Simulation summary

[r2SCAN] fluorinated monoclinic HfO2(-111) with 18.3 × 10¹⁴ F atoms/cm², recoil ejection of HfF from the surface, Hf at z_top − 1.78 Å (z_top = highest atom), HfF kicked as one unit along the outward normal, bonded to the surface via 3 Hf-O and 4 Hf-F, A = 1.31 nm², T = 0 K (remark: on a coarse k-mesh that may miss the band edges): calculated bandgap (Eg) of the slab model before recoil momentum is imparted = 5.45 eV